Simulation summary

free-standing ZrO2 slab (parent phase: polar orthorhombic Pca21, orientation: (111), cation layers: 5), polar axis c, with 1 × (O²⁻ added on the positive face and O²⁻ taken off on the negative face) per 46 Å² cell by LDA on r2SCAN+rVV10 geometries (remark: not checked against measurements; includes the effect of the field from its faces' net charge) => excess energy per surface area (mean of both faces, relative to the crystal) 1.496 J/m², energy relative to the bulk monoclinic (P21/c) phase 467.2 meV per cation, energy change from the bare film (per pair of charges put on the faces, negative if favorable) -0.219 eV
free-standing HfO2 slab (parent phase: polar orthorhombic Pca21, orientation: (011), cation layers: 8), polar direction [001], 1×2 periodicity, adsorbed F⁻ (positive face) and F substituting for lattice O (negative face), each at 1 per 74 Å² cell by PBEsol on r2SCAN+rVV10 geometries (remark: not checked against measurements; includes the effect of the field from its faces' net charge) => excess energy per surface area (mean of both faces, relative to the crystal and free HF and H2O at 0 K) 1.280 J/m², energy relative to the bulk monoclinic (P21/c) phase and free HF and H2O at 0 K 430.7 meV per cation